Task: estimate the r2SCAN+rVV10 result for MnC6O2N6H8 (C2/m).
Answer: total magnetic moment per atom 0.00 Bohr magnetons per atom

Q: What does r2SCAN give for Co12Pt17 (I-43m)?
A: The total magnetic moment per atom is 1.10 Bohr magnetons per atom.

Task: estimate the r2SCAN result for Zr5Fe2Au (I4/mcm).
Answer: total magnetic moment per atom 0.00 Bohr magnetons per atom

Q: What does r2SCAN give for SrPtGeO6 (P-31c)?
A: The total magnetic moment per atom is 0.00 Bohr magnetons per atom.

Task: estimate the r2SCAN result for ScCoZn (P-62m).
Answer: total magnetic moment per atom 0.09 Bohr magnetons per atom

Q: What does r2SCAN give for AgScPaS4 (Imma)?
A: The total magnetic moment per atom is 0.00 Bohr magnetons per atom.

Task: estimate the r2SCAN+U result for CaEu2Cu2O6 (C2/c).
Answer: total magnetic moment per atom 1.27 Bohr magnetons per atom

Task: estimate the r2SCAN result for La2Y5 (C2/c).
Answer: total magnetic moment per atom 0.00 Bohr magnetons per atom

Task: estimate the r2SCAN result for Gd3Ni (Pnma).
Answer: total magnetic moment per atom 5.92 Bohr magnetons per atom

Task: estimate the r2SCAN+rVV10 result for C5H4CuN2O4 (P21/c).
Answer: total magnetic moment per atom 0.00 Bohr magnetons per atom

Q: What does r2SCAN+U give for Ca2MnNbO6 (P21/m)?
A: The total magnetic moment per atom is 0.00 Bohr magnetons per atom.

Q: What does r2SCAN give for Cr2Pd8As (Immm)?
A: The total magnetic moment per atom is 0.00 Bohr magnetons per atom.

Q: What does r2SCAN+U give for La3CeO4Cl4 (Pmm2)?
A: The total magnetic moment per atom is 0.08 Bohr magnetons per atom.

Q: What does r2SCAN give for Li6TlIrO6 (R-3m)?
A: The total magnetic moment per atom is 0.00 Bohr magnetons per atom.

Task: estimate the r2SCAN+rVV10 result for Cs2NaGdP2 (Ibam).
Answer: total magnetic moment per atom 1.17 Bohr magnetons per atom

Q: What does r2SCAN+U+rVV10 give for CsGe2VBr8 (P-3)?
A: The total magnetic moment per atom is 0.00 Bohr magnetons per atom.

Task: estimate the r2SCAN result for Ta2Co3Ru3 (Pmmm).
Answer: total magnetic moment per atom 0.00 Bohr magnetons per atom

Q: What does r2SCAN give for La4PdSn3 (Pmm2)?
A: The total magnetic moment per atom is 0.01 Bohr magnetons per atom.

Q: What does r2SCAN give for Y5Cu (P4/mmm)?
A: The total magnetic moment per atom is 0.00 Bohr magnetons per atom.

Task: estimate the r2SCAN result for Ti4TaFe (C2/m).
Answer: total magnetic moment per atom 0.08 Bohr magnetons per atom

Task: estimate the r2SCAN result for CuSc7Cl12 (R-3).
Answer: total magnetic moment per atom 0.00 Bohr magnetons per atom

Q: What does r2SCAN give for Ti5CuGa3 (P63/mcm)?
A: The total magnetic moment per atom is 0.00 Bohr magnetons per atom.

Task: estimate the r2SCAN+U result for Ba3CoPu2O9 (P-3m1).
Answer: total magnetic moment per atom 0.00 Bohr magnetons per atom

Q: What does r2SCAN give for Ni2Pd2Pt (Immm)?
A: The total magnetic moment per atom is 0.56 Bohr magnetons per atom.